Task: estimate the optB86b-vdW on r2SCAN geometries result for Sc diffusing by the vacancy mechanism in Al₃Ni₂ in P3̄m1, no. 164 (on the Al sublattice, in a pair with one Al vacancy) (remark: the same calculation in r2SCAN missed its lab check; an upper bound).
Answer: extrinsic diffusion activation energy (fixed vacancy concentration) 0.52 eV

Q: What does optB86b-vdW on r2SCAN geometries give for Y diffusing by the vacancy mechanism in NbC in Fm3̄m, no. 225 (on the Nb sublattice, in a pair with one Nb vacancy) (remark: the same calculation in r2SCAN missed its lab check)?
A: The extrinsic diffusion activation energy (fixed vacancy concentration) is 5.06 eV.

Q: What does optB86b-vdW on r2SCAN geometries give for Cd migration by the vacancy mechanism in RuTi in Pm-3m (on Ru's site, paired with a vacancy of Ru) (remark: the same calculation in r2SCAN missed its lab check; an upper bound)?
A: The extrinsic diffusion activation energy (fixed vacancy concentration) is 3.80 eV.

Task: estimate the PBEsol on r2SCAN geometries result for Nb diffusing by the vacancy mechanism in IrSi in Pnma, no. 62 (at an Ir lattice site with a paired Ir vacancy, cell axes ordered b < a < c) (remark: the same calculation in r2SCAN missed its lab check; an upper bound).
Answer: extrinsic diffusion activation energy (fixed vacancy concentration) 2.81 eV

Q: What does RPBE on r2SCAN geometries give for Cr diffusing by the vacancy mechanism in TiB₂ in P6/mmm, no. 191 (on the Ti sublattice, in a pair with one Ti vacancy) (remark: the same calculation in r2SCAN missed its lab check; may not be converged with the cell's size)?
A: The extrinsic diffusion activation energy (fixed vacancy concentration) is 5.07 eV.

Q: What does optB86b-vdW on r2SCAN geometries give for Fe migration by the vacancy mechanism in Ti3SiC2 in P63/mmc (on Si's site, paired with a vacancy of Si) (remark: the same calculation in r2SCAN missed its lab check; a lower path may be missing)?
A: The extrinsic diffusion activation energy (fixed vacancy concentration) is 0.85 eV.

Q: What does optB86b-vdW on r2SCAN geometries give for Ga diffusing by the vacancy mechanism in TaSi₂ in P6₂22, no. 180 (on the Si sublattice, in a pair with one Si vacancy) (remark: the same calculation in r2SCAN missed its lab check)?
A: The extrinsic diffusion activation energy (fixed vacancy concentration) is 0.73 eV.

Task: estimate the RPBE on r2SCAN geometries result for Be diffusing by the vacancy mechanism in TaB₂ in P6/mmm, no. 191 (on the Ta sublattice, in a pair with one Ta vacancy) (remark: the same calculation in r2SCAN missed its lab check).
Answer: extrinsic diffusion activation energy (fixed vacancy concentration) 4.59 eV

Q: What does PBEsol on r2SCAN geometries give for K migration by the vacancy mechanism in TiSi2 in Fddd (on Si's site, paired with a vacancy of Si, axes a < b < c) (remark: the same calculation in r2SCAN missed its lab check)?
A: The extrinsic diffusion activation energy (fixed vacancy concentration) is 0.30 eV.

Task: estimate the PBEsol on r2SCAN geometries result for Zr migration by the vacancy mechanism in NbB2 in P6/mmm (on Nb's site, paired with a vacancy of Nb) (remark: the same calculation in r2SCAN missed its lab check).
Answer: extrinsic diffusion activation energy (fixed vacancy concentration) 6.33 eV

Q: What does optB86b-vdW on r2SCAN geometries give for Ir diffusing by the vacancy mechanism in TiC in Fm3̄m, no. 225 (on the Ti sublattice, in a pair with one Ti vacancy) (remark: the same calculation in r2SCAN missed its lab check)?
A: The extrinsic diffusion activation energy (fixed vacancy concentration) is 5.70 eV.

Task: estimate the RPBE on r2SCAN geometries result for Hf diffusing by the vacancy mechanism in RuSi in Pm3̄m, no. 221 (on the Si sublattice, in a pair with one Si vacancy) (remark: the same calculation in r2SCAN missed its lab check).
Answer: extrinsic diffusion activation energy (fixed vacancy concentration) 3.38 eV

Task: estimate the PBEsol on r2SCAN geometries result for Mn diffusing by the vacancy mechanism in Al₃Ru₂ in I4/mmm, no. 139 (on the Ru sublattice, in a pair with one Ru vacancy) (remark: the same calculation in r2SCAN missed its lab check; an upper bound).
Answer: extrinsic diffusion activation energy (fixed vacancy concentration) 3.20 eV

Q: What does optB86b-vdW on r2SCAN geometries give for Os diffusing by the vacancy mechanism in ZrB₂ in P6/mmm, no. 191 (on the Zr sublattice, in a pair with one Zr vacancy) (remark: the same calculation in r2SCAN missed its lab check; may not be converged with the cell's size)?
A: The extrinsic diffusion activation energy (fixed vacancy concentration) is 4.40 eV.

Q: What does r2SCAN give for K diffusing by the vacancy mechanism in Nb₂N in P3̄1m, no. 162 (on the Nb sublattice, in a pair with one Nb vacancy) (remark: this method missed its lab check)?
A: The extrinsic diffusion activation energy (fixed vacancy concentration) is 2.95 eV.

Q: What does r2SCAN give for Rh migration by the vacancy mechanism in WSi2 in I4/mmm (on W's site, paired with a vacancy of W) (remark: this method missed its lab check; may not be converged with the cell's size; an upper bound)?
A: The extrinsic diffusion activation energy (fixed vacancy concentration) is 6.60 eV.

Task: estimate the optB86b-vdW on r2SCAN geometries result for Pd diffusing by the vacancy mechanism in MoP in P6̄m2, no. 187 (on the Mo sublattice, in a pair with one Mo vacancy) (remark: the same calculation in r2SCAN missed its lab check; a structure wasn't relaxed in its final electronic state; an upper bound).
Answer: extrinsic diffusion activation energy (fixed vacancy concentration) 3.70 eV

Q: What does optB86b-vdW on r2SCAN geometries give for Fe diffusing by the vacancy mechanism in CoSi₂ in Fm3̄m, no. 225 (on the Co sublattice, in a pair with one Co vacancy) (remark: the same calculation in r2SCAN missed its lab check; an upper bound; a lower path may be missing)?
A: The extrinsic diffusion activation energy (fixed vacancy concentration) is 2.20 eV.

Q: What does optB86b-vdW on r2SCAN geometries give for Ag diffusing by the vacancy mechanism in Pd₂Si in P6̄2m, no. 189 (on the Pd sublattice, in a pair with one Pd vacancy) (remark: the same calculation in r2SCAN missed its lab check)?
A: The extrinsic diffusion activation energy (fixed vacancy concentration) is 1.29 eV.

Task: estimate the PBEsol on r2SCAN geometries result for Os diffusing by the vacancy mechanism in NbN in P6̄m2, no. 187 (on the N sublattice, in a pair with one N vacancy) (remark: the same calculation in r2SCAN missed its lab check; may not be converged with the cell's size).
Answer: extrinsic diffusion activation energy (fixed vacancy concentration) 1.24 eV

Task: estimate the PBEsol on r2SCAN geometries result for Li diffusing by the vacancy mechanism in Ta₂C in P3̄m1, no. 164 (on the Ta sublattice, in a pair with one Ta vacancy) (remark: the same calculation in r2SCAN missed its lab check).
Answer: extrinsic diffusion activation energy (fixed vacancy concentration) 2.58 eV